Crystal	Method	Shortest adsorbate-to-substrate Mo–N bond distance [Å]	Nearest-neighbor distance from adsorbate Mo to surface Mo [Å]	Shortest adsorbate-to-substrate C–Mo bond distance [Å]	Shortest adsorbate-to-substrate O–Mo bond distance [Å]	d_max(Mo-C) within the adsorbate [Å]	d_max(C-O) within the adsorbate [Å]
Mo(NH3)(CO)3/β-Mo2N(001) (mixed Mo/N termination)	rev-vdW-DF2	2.20	2.75	2.00	2.26	2.13	1.36